Simulation summary

gas-phase dissociation Hf(CH2SiMe3)Cl3⁺ (rearranged) → Hf(CH2SiMe3)Cl2⁺ (rearranged) + Cl | ωB97M-V//ωB97X-D3(BJ) (remark: not checked against measurements) | D(0 K): 2.13 eV
gas-phase dissociation toluene⁺ → CH2Ph⁺ + H | ωB97M-V//ωB97X-D3(BJ) (remark: not checked against measurements) | D(0 K): 2.37 eV
gas-phase dissociation Si(tBu)F3⁻ → SiF3 + tBu⁻ | ωB97M-V//ωB97X-D3(BJ) (remark: not checked against measurements; the ion is at best metastable; a dipole-bound anion wouldn't show in this basis) | D(0 K): 3.26 eV
formation of the O⁺ fragment ion from gaseous FeOF2⁺ by neutral loss of FeF2 | ωB97M-V//ωB97X-D3(BJ) (remark: not checked against measurements; the double hybrid and the other functionals disagree; a ground state's spin is unsure; spin-contaminated) | D(0 K): 3.92 eV
gas-phase dissociation SiEtF⁻ → SiF⁻ + C2H5 | ωB97M-V//ωB97X-D3(BJ) (remark: not checked against measurements) | D(0 K): 2.68 eV
dissociation of gas-phase LaOF⁺ into LaO⁺ and F | ωB97M-V//ωB97X-D3(BJ) (remark: not checked against measurements) | D(0 K): 2.88 eV
gas-phase dissociation nacnac⁻ → CH3NC(CH3)CHC(CH3)N⁻ + CH3, parent molecule: the neutral radical of the N,N'-dimethyl-2,4-pentanediiminato ligand | ωB97M-V//ωB97X-D3(BJ) (remark: not checked against measurements) | D(0 K): 2.89 eV
gas-phase dissociation CH3C≡CH⁺ → CH2C≡CH⁺ + H, parent molecule: propyne | ωB97M-V//ωB97X-D3(BJ) (remark: not checked against measurements) | D(0 K): 2.41 eV
gas-phase dissociation TiMeF3⁻ → TiMeF2⁻ + F | ωB97M-V//ωB97X-D3(BJ) (remark: not checked against measurements; a ground state's spin is unsure) | D(0 K): 6.43 eV
formation of the Br⁺ fragment ion from gaseous GeH2Br2⁺ by neutral loss of GeH2Br | ωB97M-V//ωB97X-D3(BJ) (remark: not checked against measurements) | D(0 K): 4.98 eV
H2O loss from the weakly bound gas-phase complex Mo(CO)5(OH2)⁻ to give Mo(CO)5⁻ | ωB97M-V//ωB97X-D3(BJ) (remark: not checked against measurements) | D(0 K): 0.28 eV
gas-phase reaction WO(OH)⁻ → WO⁻ + OH | ωB97M-V//ωB97X-D3(BJ) (remark: not checked against measurements; a ground state's spin is unsure) | D(0 K): 5.32 eV
gas-phase dissociation Mo(O)Me⁺ → MoO + CH3⁺ | ωB97M-V//ωB97X-D3(BJ) (remark: not checked against measurements) | D(0 K): 5.10 eV
gas-phase reaction Ge(OH)4⁻ → Ge(OH)3⁻ + OH | ωB97M-V//ωB97X-D3(BJ) (remark: not checked against measurements) | D(0 K): 1.88 eV
the gas-phase dissociation Te(OH)2⁺ → Te(OH)⁺ + OH | ωB97M-V//ωB97X-D3(BJ) (remark: not checked against measurements) | D(0 K): 3.07 eV
formation of the Br⁺ fragment ion from gaseous VOBr2⁺ by neutral loss of VOBr | ωB97M-V//ωB97X-D3(BJ) (remark: not checked against measurements; unsure, as CCSD(T) disagrees) | D(0 K): 4.97 eV